{"compound": "Heusler Rh2MnAl", "method": "r2SCAN", "Rh-projected mean phonon frequency [1/cm]": 163, "Mn-projected mean phonon frequency [1/cm]": 226, "Al-projected mean phonon frequency [1/cm]": 285}